Calculated properties

Q: What does r²SCAN+rVV10 give for the etch step SF4(g) → F (on 1 Mg) + SF3 (on 2 Mg and 1 O), with the surface's Mg-O parted (SF4 breaking its S-F bond) on MgO(100) (clean surface) (simulation box with 1.41 nm² in-plane area) (remark: the saddle covers only a later part of the step)?
A: The change in zero-point energy from the separated reactants to the transition state is 0.02 eV.

Task: estimate the r²SCAN+rVV10 result for the reaction Si-C + HCl → Si-Cl + H-C of one molecule with one Si-C bond in amorphous SiOCN with 11% H (modelled as Si40O40N18C10H14) (at one 1.98 Å bond picked for a low transition state, with the attacked Si bonded to 3 O and 1 C, and the leaving C to 2 H and 2 Si at angles of 101°, 102° and 140° to the bond) (remark: the glass is a bond-switching model; includes a lasting rearrangement of the glass; a higher saddle may lie on the way).
Answer: zero-point energy correction to the transition-state energy relative to the free gas and the empty glass 0.13 eV

Q: What does r²SCAN+rVV10 give for the reaction O-H* + MoCl5 → O-MoCl4* + HCl (first ligand exchange) on hydroxylated monoclinic HfO2(-111), with 2.3 terminal OH and 2.3 bridging OH per nm² (1.31 nm² cell)?
A: The ZPE correction to the apparent activation barrier, measured from the separated reactants is -0.11 eV and the ΔZPE of reaction (separated reactants → separated products) is -0.10 eV.

Task: estimate the r²SCAN+rVV10 result for the reaction Si-H + CH3OH → Si-OCH3 + H2 of one molecule with one Si-H bond in a-Si:H with 10 at.% H (H12Si108 model) (at one representative 1.5 Å bond, attacked Si with bond lengths Si–H 1.50 Å and Si–Si 2.33, 2.35 and 2.48 Å, leaving H bonded to 1 Si) (remark: a learned potential made the glass; other bonds change too; some cells of the glass have a lower form; the highest of 2 saddles).
Answer: zero-point energy correction to the transition-state energy relative to the free gas and the empty glass 0.00 eV